First-principles data

Al2AsBi [I-42d], (110) surface, 10.6 Å film by TPSS => calculated energy gap 0.53 eV
ordered Cd0.25Zn0.75Se0.5Te0.5 [P3m1, No. 156] by Stillinger-Weber (force field) => G_VRH 28.13 GPa, VRH Young's modulus 73.85 GPa, elastic constant C11 105.1 GPa, elastic constant C12 50.31 GPa, elastic constant C13 42.80 GPa, elastic constant C33 108.7 GPa
CsPdBr3 [C2/c], (110) surface, 12.7 Å film by DFT-PBEsol => surface formation energy 0.11 J/m^2
AlPdZr2 [P4/mmm, No. 123], (110) surface plane, 8.5 Å film by r2SCAN+D3(BJ) => surface formation energy 1.97 J/m^2
Zr2Sn [Pnma] by MACE-MPA-0 (machine-learned potential) => bulk modulus 99 GPa
Co2MgO3 [Immm, No. 71] by BEEF-vdW (remark: not the ground state) => net spin moment 0.99 Bohr magnetons per atom
PdRu6Nb5 [Immm, No. 71] by DFT-PBEsol => mean atomic volume 15.3 Å^3/atom
RhFe4Mo [F-43m, No. 216] by DFT (r2SCAN) (remark: doubtful) => mean atomic volume 12.6 Å^3/atom
ordered Cs1.5K0.25Na0.25S [I-42m, No. 121] by hybrid DFT (HSE06) (remark: doubtful: the cell and its end members may not have kept one structure) => alloy formation enthalpy from the P-4m2 parent compounds Cs3KS2 and Cs3NaS2 -1.63 meV/atom
La4PtSeS2 [P2/m], P substituting for Se, 1 in 4 by DFT-PBEsol => electronic density of states near the Fermi level (within about 0.4 eV) 0.641 states/eV per atom
YGeS [P4/nmm], (101) surface, 17.2 Å film by DFT (r2SCAN) => surface formation energy 0.86 J/m^2
RuCs4O4 [I4/m, No. 87], (001) surface plane, 5.9 Å film by DFT-PBEsol (remark: not the ground state) => surface formation energy 0.16 J/m^2